Simulation summary

PBE run on SnNi3 in Pmmn, (100) surface, slab thickness = 6.4 Å finished: surface energy σ = 1.4 J/m^2
r²SCAN+D3(BJ) run on PtSn3Se8 in P2/m, neutral vacancy on the selenium sublattice (site 3 of 4), 24 atoms per supercell finished: average nearest-neighbor outward relaxation at the defect site = 0.035 Å, greatest distance moved by any host atom = 0.562 Å
PET-MAD-S 1.6 (machine-learned potential) run on Sn2Pb3S4Se in R3m finished: modulus of rigidity (Hill average) = 26.12 GPa, E_VRH = 67.45 GPa, elastic stiffness constant C11 = 87.43 GPa, elastic stiffness constant C12 = 31.78 GPa, elastic stiffness constant C13 = 42.79 GPa, elastic stiffness constant C33 = 74.92 GPa
PBEsol run on VHfO4 in Cmmm, (100) surface, slab thickness = 6.5 Å finished: total magnetic moment per atom = 0.2 μB/atom
LDA run on ordered Sc0.5In0.5N in I41/amd, (001) surface, slab thickness = 6.8 Å finished: electron affinity = 4.0 eV
PBE run on Au in Im-3m, (110) surface, slab thickness = 9.2 Å finished: DOS within ~0.2 eV of E_F = 0.308 states/eV per atom
PBEsol run on ordered In0.2Ga0.8As in R3m, (11-20) surface, slab thickness = 4.1 Å finished: ionization potential = 5.2 eV
TPSS run on Sn2GeSeTe2 in P3m1, (11-20) surface, 4.3 Å film finished: electron affinity = 3.7 eV
MACE-MPA-0 (machine-learned potential) run on rock-salt TiN, neutral vacancy on the nitrogen sublattice, 32-atom simulation cell, N-rich chemical potentials finished: formation enthalpy = 2.5 eV
PBE run on ordered Cd0.5Hg0.5Se in P3m1, neutral vacancy on the selenium sublattice (next to 1 Cd and 3 Hg), 36 atoms per supercell, pure elements as reference finished: formation enthalpy = 1.4 eV
rev-vdW-DF2 run on SnWS2TeSe in P3m1, neutral Se vacancy, 24-atom cell finished: DOS within ~0.4 eV of E_F = 0.286 states/eV per atom
LDA run on WRuO5 in Amm2, (010) surface, slab thickness = 5.9 Å (remark: doubtful: it includes the strain energy of another functional's geometry) finished: surface energy σ = 1.3 J/m^2